Calculated properties

crystal; space group; case; functional; remark; result
InGaZnO4; P2/m; Ti on Ga's site, with its cations ordered, in its lowest form at each charge; HSE; not checked against measurements; "lowest eigenvalue of the elastic dipole tensor in charge state +1, with the Fermi level at the VBM (positive for lattice expansion) 0.6 eV; middle eigenvalue of the elastic dipole tensor, charge state +1, E_F at the valence band maximum (positive for lattice expansion) 1.6 eV; largest principal value of the elastic dipole tensor in charge state +1 with the Fermi level at the VBM (positive for lattice expansion) 7.5 eV"
anatase TiO2; I4_1/amd, #141; point defect Ba_Ti; HSE; -; "d_min(Ba–O), q = 0 2.35 Å; displacement of Ba from the lattice site in charge state 0 0.98 Å; d_min(Ba–O), q = -2 2.31 Å; displacement of Ba from the lattice site in charge state -2 0.58 Å"
a-In-Ga-O (In:Ga = 1:5) containing an O_i defect; -; site relaxing to a peroxide at q = 0, d(O–Ga) = 1.91, 2.07 Å on the first O and 1.98, 2.29 Å on the second, E_F = E_CBM, μ_O = ½E(O2); HISS; "a learned potential made the glass; not checked against measurements, and a related check on crystals missed; one site in one model"; "formation energy of the defect in the 0 charge state 1.23 eV; formation energy of the defect in the -2 charge state -1.88 eV"
the gas-phase dissociative electron attachment e⁻ + ZrMeCl → ZrMe + Cl⁻; -; -; r²SCAN-D4//ωB97X-D3(BJ); "not checked against measurements; a ground state's spin is unsure"; thermochemical threshold at 0 K 1.76 eV
BN; P6_3mc, #186; (10-10) inversion domain boundary with the Holt structure; LDA on r²SCAN geometries; not checked against measurements; fault energy per unit area 5372 mJ/m²
SiH2F2 on Ir(211); -; -; rev-vdW-DF2; "this method missed its lab check on binding energies; some starts fell apart, so it may be short-lived"; "adsorption Gibbs free energy ΔG_ads(T, p) at T = 200 °C and p = 10 Pa, harmonic approximation 0.77 eV; adsorption Gibbs free energy ΔG_ads(T, p) at T = 300 °C and p = 10 Pa, harmonic approximation 0.98 eV; adsorption Gibbs free energy ΔG_ads(T, p) at T = 400 °C and p = 10 Pa, harmonic approximation 1.19 eV"
gaseous MoCl2(NMe2); -; name: dichloro(dimethylamido)molybdenum; ωB97X-D3(BJ); -; "Hirshfeld partial charge on molybdenum 0.55 e; net charge on each Cl atom from Hirshfeld population analysis -0.28 e; Hirshfeld charge on the NMe2 ligand -0.01 e; Hirshfeld spin population on the Mo atom 2.71; Hirshfeld spin population on each Cl atom 0.11; spin population (Hirshfeld) on N(CH3)2 0.07"
tetragonal P42/nmc ZrO2 with Gd substituting 18.8% of the cation sites and charge-compensating vacancies on 4.69% of the O sites; -; zero pressure, one Zr26Gd6O61 SQS; HSE; "not checked against measurements; the tetragonal cell is distorted, and is tetragonal only on average; nearer to cubic than to tetragonal"; "shortest lattice parameter of the pseudocubic cell 5.158 Å; b_pc (a_pc ≤ b_pc ≤ c_pc) 5.165 Å; max(a_pc, b_pc, c_pc) 5.167 Å"
OH-terminated amorphous HfO2 (6.7 OH nm⁻²); -; "reaction Hf(NMe2)4 → HfC8H24N4(H)* (in which the surface's O-H bond parts, with what it took from the surface in brackets; Hf(NMe2)4 = tetrakis(dimethylamido)hafnium) at a full inhibitor layer of 1,3-dimethylimidazol-2-ylidene (bound by IMe + H* → C5H9N2*; 0.8 per nm²), 1.19 nm² supercell"; optB88-vdW//r²SCAN+rVV10; "not checked against measurements; crowded by its periodic images; one patch of a glass that a learned potential made"; activation barrier from the adsorbed state 0.71 eV
Ge; -; point defect Mn_i, lowest-energy state along the hop path; r²SCAN; this method missed its lab check; "relaxation volume in charge state +2 with the Fermi level at the valence band maximum 16.3 Å³; V_rel (q = +2, E_F = CBM) 31.2 Å³"
rutile SnO2; P4_2/mnm, #136; point defect Mg_Sn, charge -1, spin 1/2, about Cs symmetry, nucleus: Sn with 6 O at 1.99 to 2.17 Å, 2.17 Å from the atom with the most spin; r²SCAN on HSE06 geometries; the isotropic part lacks core polarization; "¹¹⁹Sn isotropic hyperfine parameter 124 MHz; anisotropic ¹¹⁹Sn hyperfine coupling constant b (A∥ = a + 2b) 5.52 MHz"
gas-phase dissociation PMe2(NCO) → PMe(NCO) + CH3; -; -; B2GP-PLYP-D3(BJ)//ωB97X-D3(BJ); not checked against measurements; BDE(0 K) 2.95 eV